[rev-vdW-DF2] Al in place of one Si atom in the top plane of the Si-terminated MnP-type RhSi(011) surface, axes b < a < c: height of the aluminum atom over the uppermost atoms of the pristine surface = 0.16 Å, Al displacement from the ideal lattice site = 0.16 Å, minimum Al–Rh interatomic distance = 2.46 Å, minimum Al–Si interatomic distance = 2.58 Å, Bader effective charge of Al = 1.53 e, maximum relaxation distance of any host atom = 0.09 Å
[r²SCAN] Ia-3 In2O3 with 9.5×10²⁰ Si atoms/cm³ occupying 3.12% of the In positions, periodic supercell, dopant charge state q = 0, site next to 6 O, undoped r2SCAN cell parameters, site point group -3, SOC not included (remark: not checked against measurements; another form is close in energy, and other methods may prefer it): zone-folding-corrected Fermi velocity ratio vF(doped)/vF(undoped band) = 0.98, Bloch spectral weight of the unfolded band at the Fermi level EF = 97 %, Si-projected weight of the band at EF = 0.8 %, projected weight of the undoped band on the atom to be replaced, at the Fermi surface = 1.8 %